Computed values

According to PBEsol (partly with r²SCAN force constants) + T-matrix and Boltzmann transport, an Au-on-C substitution (Au(C)) in 4H-SiC (polytype 4H, site C_h, q = +1, N_def = 1E20 cm^-3, carrier scattering excluded, direction-averaged) (remark: the same calculation in r2SCAN missed its lab check on dopants that give free carriers; the defect's scattering is probably a little low; from a small supercell, whose images affect the defect strongly) has a lattice thermal conductivity reduction at 300 K of 81 % and a thermal resistivity increment ΔW (300 K) of 9.9 m K/kW.